## HgSnSe3 (P3m1), +1.2% uniaxial strain along [11-20]
LDA results
density of states within about 0.2 eV of the Fermi energy: 0.561 states/eV per atom
ΔE vs. the undeformed cell: 0.661 meV/atom
axial stress under uniaxial loading (tensile positive): 0.678 GPa

## Lu3Sc5Se (P-62m)
r2SCAN+SOC results
density of states within about 0.2 eV of the Fermi energy: 1.064 states/eV per atom

## LiCoO2 (P4/mmm)
r2SCAN results
density of states within about 0.2 eV of the Fermi energy: 0.374 states/eV per atom
average Fermi velocity: 3.936 10⁵ m/s
spin polarisation in the vicinity of the Fermi level: -26.04 %
maximum atom-resolved spin moment: 2.587 μ_B

## TaNbVN3 (P-6), -4.5% isotropic strain within the (0001) plane
PBEsol results
remark: doubtful: the k-mesh, or the interpolation on it, may be too coarse
density of states within about 0.2 eV of the Fermi energy: 0.198 states/eV per atom